Computed values

Al(N(CH$_{3}$)$_{2}$)3 + SiH$_{4}$ → Al(N(CH$_{3}$)$_{2}$)2(SiH$_{3}$) + HN(CH$_{3}$)$_{2}$ (silylation, gas phase); transition-state theory with Eckart tunneling on ωB97M-V//ωB97X-D3(BJ) (remark: not checked against measurements); log10 of the reaction efficiency k/k$_{coll}$ at 100 °C in the high-pressure limit: -18.4; log10 of the reaction efficiency k/k$_{coll}$ at 200 °C in the high-pressure limit: -15.3; log10 of the reaction efficiency k/k$_{coll}$ at 300 °C in the high-pressure limit: -13.2; log10 of the reaction efficiency k/k$_{coll}$ at 400 °C in the high-pressure limit: -11.7
Cr adatom on a free-standing 1T-SnS$_{2}$ monolayer containing a single top-layer S vacancy, at the transition state for passing through; r2SCAN+rVV10; height above the mid-plane of the sheet: 0.63 angstrom; Bader charge on the Cr atom: 1.03 e; Hirshfeld moment on Cr: 2.42 Bohr magnetons; total magnetic moment: 2 Bohr magnetons; nearest-neighbor Cr–S distance: 2.24 angstrom; nearest-neighbor Cr–Sn distance: 2.55 angstrom